DFT results

| Crystal | Symmetry | Case | Method | Result | lab value |
|---|---|---|---|---|---|
| NaGaSeS | No. 69 | - | r2SCAN | electronic permittivity 5.41 | - |
| KBrCl | No. 139 | - | r2SCAN+rVV10 | volume 32.3 Å³ per atom | - |
| Nb4CuBe | No. 124 | - | r2SCAN with the coupling to phonons | Sommerfeld coefficient γ in r2SCAN 15.09 mJ/(mol K²) | - |
| LuZrTc4 | No. 186 | - | r2SCAN | volume 17.3 Å³ per atom | - |
| BiF3 | No. 194 | - | PBEsol | density 8.62 g/cm³ | BiF3 (phase not stated): density 8.32 g/cm³ |
| hP12-WB2 | No. 194 | - | r2SCAN | width of the hyperbolic range of photon energy 0.00 eV; chroma C* 6; lightness L* 75; redness a* 3; yellowness b* 6; least plasma energy over polarisations 5.16 eV | - |
| NaIrS2 | No. 227 | start: r²SCAN | G0W0@r2SCAN | least direct gap by G0W0 from r2SCAN 2.28 eV; excess of the least direct gap over the band gap by G0W0 from r2SCAN 0.03 eV | - |
| PdCuSn2 | No. 164 | - | r2SCAN | energy above competing phases 8 meV/atom; states at Fermi level 0.31 per eV per atom | - |